Computed values

r²SCAN run on Sc₃Mg₂Ag₄ [P3̄m1] finished: bare plasma frequency ωpl = 3.34 eV, root-mean-square Fermi velocity = 3.29 ×10⁵ m/s, ρ0 × λ = 15.9 ×10⁻¹⁶ Ω m², ħω_p,min = 3.31 eV, largest principal plasma frequency = 3.41 eV, electrical resistivity times electron mean free path (ρ·λ) for transport along the best axis = 15.9 ×10⁻¹⁶ Ω m²
HSE run on AlSe [P63/mmc] finished: theoretical bandgap energy = 1.81 eV
r²SCAN run on SmRhSi₃ [I4mm] finished: Bader volume averaged over Sm sites = 17.7 Å^3, Bader volume averaged over Rh sites = 21.2 Å^3, Bader volume averaged over Si sites = 15.7 Å^3
r2SCAN+rVV10 run on Tl₂InAlSe₄ [C2] finished: energy above the convex hull = 61 meV per atom, cohesive energy per atom = 3.45 eV/atom, crystal density = 6.14 g/cm³, formation energy per atom including spin-orbit coupling = -0.673 eV/atom
r²SCAN run on MnIrPtAl [I-4m2] finished: Mn spin moment magnitude (with SOC) = 3.84 μB
r²SCAN run on La₂RhN₃ [Immm] finished: Fermi-level DOS projected onto La 5d orbitals (per eV per La atom) = 0.073, Fermi-level DOS projected onto La 4f orbitals (per eV per La atom) = 0.060, Fermi-level DOS projected onto Rh 4d orbitals (per eV per Rh atom) = 0.59, Fermi-level DOS projected onto N 2p orbitals (per eV per N atom) = 0.40
r²SCAN run on Zr₆GaSb₂ [P6̄2m] finished: real dielectric function ε1(633 nm) = -4.4, imaginary dielectric function ε2(633 nm) = 23
r²SCAN run on ScHfNi4Ga2 [P-6m2] finished: product of resistivity and electron mean free path along the least favourable axis = 19.6 ×10⁻¹⁶ Ω m²
r²SCAN run on Nb₄GaC₃ [P6₃/mmc] finished: electric field gradient Vzz at Ga = -14.3 ×10²¹ V/m², ηQ(Ga) = 0.00, modulus of the gallium nuclear quadrupole coupling e²Qq/h = 59.1 MHz, highest NQR transition frequency for Ga = 29.6 MHz
r²SCAN run on Ag₃Zn₁₂Ga [P4/mmm] finished: electronic density of states at the Fermi level N(EF) = 0.30 per eV per atom
r²SCAN run on In₂Ti₃Se₆ [P1̄] finished: mean energy of the filled selenium 4p states measured from the Fermi level = -3.45 eV
r²SCAN run on Fe₂CoPtN [P4/mmm] finished: mean imaginary dielectric constant ε₂ due to interband transitions at wavelengths of 800 to 2500 nm = 31